Calculated properties

| crystal | space group | system | theory | remark | result |
|---|---|---|---|---|---|
| Ti2RhPtGa2 | P-6m2 | neutral Ti vacancy, 36-atom cell, from the pure elements | DFT-PBEsol | - | defect formation enthalpy ΔHf 2.36 eV |
| Li4SrAs2 | R-3m | S incorporated on the As sublattice (S_As), 1 out of 14 | hybrid DFT (HSE06) | doubtful | total spin moment ms of the cell 0.250 μB; maximum local spin moment 0.004 μB |
| TiMo3Se5Te3 | P1 | neutral Se self-interstitial (Se_i), 24-atom cell, μi = μi(pure element) | hybrid DFT (HSE06) | doubtful: it includes the strain energy of another functional's geometry | defect formation enthalpy ΔHf 1.87 eV |
| ScNbFeSiGe | Cm | - | MACE-MPA-0 (machine-learned potential) | - | formation energy per atom -0.59 eV per atom |